First-principles data

(001) CsTl2NbTe4 surface [I-42m, no. 121], film 13.5 angstroms in thickness | DFT-HSE06 | computed band-gap energy: 2.38 eV
Ta4Nb4Pb [Imm2, no. 44] | DFT-r2SCAN | computed band-gap energy: 0.00 eV
(010) AuCoS2 surface [P2/c, no. 13], film 16.6 angstroms in thickness | HSEsol | computed band-gap energy: 0.63 eV
AgCuGa4 [P4/mmm], (101) surface, 6.8 Å film | DFT-PBEsol | computed band-gap energy: 0.00 eV
InAl4N2P3 [R3m, no. 160] | SG4 | computed band-gap energy: 0.00 eV
(010) Ti5In surface [Amm2, no. 38], film 4.4 angstroms in thickness | r2SCAN+D3(BJ) | computed band-gap energy: 0.00 eV
Ni8SnAs2 [P-1], (001) surface, 12.0 Å film | HSE12s | computed band-gap energy: 0.00 eV
(100) Ca3Zn surface [Pnma, no. 62], film 7.9 angstroms in thickness | DFT-HSE06 | computed band-gap energy: 0.00 eV
NiIn2 [Fm-3m, no. 225] | DFT-HSE06 | computed band-gap energy: 0.00 eV
In2AlP2Sb [Cm, no. 8] | HSE06@PBE | computed band-gap energy: 1.28 eV
(10-10) Cd6S2Se3Te surface [P31m, no. 157], film 6.4 angstroms in thickness | DFT-PBEsol | computed band-gap energy: 1.83 eV
CsHg2GaSe4, (001)-oriented slab, ≈9-Å-thick layer with the outermost Hg substituted by Cu, indices in the ordered crystal's lattice basis | DFT-HSE06 (remark: doubtful: a missing or small moment may come from starting with too little spin, or none) | computed band-gap energy: 0.00 eV
(110) LiTl surface [Pm-3m, no. 221], film 12.1 angstroms in thickness | DFT-HSE06 | computed band-gap energy: 0.00 eV
RhCu3 [I4/mmm, no. 139] | r2SCAN+SOC | computed band-gap energy: 0.00 eV
Cs2AuCuSe2 [C2/m, no. 12] | DFT-PBEsol | computed band-gap energy: 1.36 eV
weissbergite (TlSbS2), (001)-oriented surface, film 11.2 angstroms in thickness | DFT-HSE06 | computed band-gap energy: 2.26 eV [experimental value: bulk TlSbS2 (P-1): band gap = 1.67 eV (direct)]
(110) ZrCu2Zn surface [Fm-3m, no. 225], film 6.5 angstroms in thickness | HSE12s | computed band-gap energy: 0.00 eV
Zr2TaSi2 [P4/mbm, no. 127] | DFT-HSE06 | computed band-gap energy: 0.00 eV
Sn2GeSi3C2 [Pmm2, no. 25] | DFT-HSE06 | computed band-gap energy: 0.00 eV
(11-20) LaIrZn surface [P-6m2, no. 187], film 4.3 angstroms in thickness | DFT-HSE06 | computed band-gap energy: 0.00 eV
GaAlSeS [P3m1, no. 156], nanosheet, 2-layer slab | r2SCAN+D3(BJ) | computed band-gap energy: 1.76 eV
(110) La2AsTe surface [P4/mmm, no. 123], film 6.3 angstroms in thickness | AM05 | computed band-gap energy: 0.00 eV
(100) RbAuSe surface [Cmcm, no. 63], film 13.5 angstroms in thickness | HISS | computed band-gap energy: 2.90 eV
NbMoN [P4/nmm] | HISS | computed band-gap energy: 0.00 eV